{"compound": "trigonal BiPbAu", "space_group": "P3m1, trigonal", "method": "PET-OMat-S (machine-learned potential)", "elastic constant C44 [GPa]": 2.47, "Poisson's ratio (Hill average)": 0.419, "longitudinal speed of sound in a polycrystal [km/s]": 1.759, "transverse speed of sound in a polycrystal [km/s]": 0.658, "elastic Debye temperature [K]": 71.11}
{"compound": "rhombohedral CsNS3", "space_group": "R3m, rhombohedral", "method": "PET-MAD-S 1.6 (machine-learned potential)", "shear modulus (Hill average) [GPa]": 5.90, "Young's modulus (Hill average) [GPa]": 14.87, "elastic constant C11 [GPa]": 26.54, "elastic constant C12 [GPa]": 9.76, "elastic constant C13 [GPa]": 3.97, "elastic constant C33 [GPa]": 12.89}